r2SCAN predicts that the (150) surface of orthorhombic praseodymium iron nitride (PrFeN2) in Cmcm has a surface energy of 1.38 J/m2.

r2SCAN predicts that the (210) surface of Co2FeGa in Fm-3m has a surface energy of 2.45 J/m2.

r2SCAN+rVV10 predicts that the (111) surface of monoclinic calcium cobalt oxide (CaCo2O4) in P2/m (ISPIN = 1) has a surface energy of 1.29 J/m2.

r2SCAN+rVV10 gives a (10-17)-oriented rhombohedral GePH surface in R3m (remark: may be polar) a surface energy of 0.61 J/m2.

r2SCAN gives the (111) surface of tetragonal magnesium nickel beryllium germanide (Mg2NiBeGe2) in P-4m2 (ISPIN = 1) a surface energy of 1.00 J/m2.

r2SCAN predicts that the (0001) surface of hexagonal yttrium hafnium tantalum boride (YHfTaB6) in P6mm has a surface energy of 2.74 J/m2.

r2SCAN predicts that the (201) surface of monoclinic manganese aluminum germanide (Mn3Al4Ge2) in C2 has a surface energy of 1.13 J/m2.

r2SCAN+rVV10 predicts that the (10-14) surface of PbGe4Te5 in R3m has a surface energy of 0.44 J/m2.

r2SCAN+rVV10 gives a (110)-oriented tetragonal CdIn4Al2As4Se4 surface in I-4m2 a surface energy of 0.73 J/m2.

r2SCAN predicts that the (110) surface of ullmannite-type IrSbSe in P213 has a surface energy of 1.53 J/m2.

r2SCAN gives the (001) surface of CsAu2Zn2 in I4/mmm a surface energy of 0.23 J/m2.

r2SCAN predicts that the (111) surface of cubic yttrium aluminum nitride (Y6Al2N) in Fm-3m has a surface energy of 1.10 J/m2.

r2SCAN+rVV10 gives the (102) surface of monoclinic beryllium cadmium arsenide (BeCdAs4) in Pc (remark: may be polar) a surface energy of 0.70 J/m2.

r2SCAN predicts that the (110) surface of cubic beryllium chloride (BeCl2) in P213 has a surface energy of 0.06 J/m2.

r2SCAN predicts that the (201) surface of orthorhombic yttrium aluminum carbide (Y3AlC3) in Pnma has a surface energy of 1.33 J/m2.

r2SCAN gives the (113) surface of CaHgO2 in Cmcm (remark: may be polar) a surface energy of 0.71 J/m2.

r2SCAN gives a (11-20)-oriented rhombohedral intermetallic Nb3Mo4 surface in R-3m a surface energy of 2.82 J/m2.

r2SCAN gives the (20-23) surface of Sc2Ru3Si in P63/mmc a surface energy of 2.05 J/m2.

r2SCAN+rVV10 gives a (010)-oriented triclinic Ba2TiNb2WO12 surface in P1 (remark: may be polar) a surface energy of 1.04 J/m2.

r2SCAN+rVV10 predicts that the (112) surface of tetragonal mercury cadmium telluride (HgCdTe2) in P-4m2 has a surface energy of 0.31 J/m2.

r2SCAN+rVV10 predicts that a (101)-oriented monoclinic CsWOF6 surface in Cm has a surface energy of 0.26 J/m2.

r2SCAN gives a (0001)-oriented rhombohedral Sc2PtB3C3Bi surface in R3 a surface energy of 1.46 J/m2.

PBEsol predicts that a (001)-oriented tetragonal intermetallic Mg6Au3Sn surface in P4/mmm has a surface energy of 0.68 J/m2.

r2SCAN+rVV10 predicts that a (110)-oriented tetragonal CdZnIn4Sn2As8 surface in P-4 has a surface energy of 0.75 J/m2.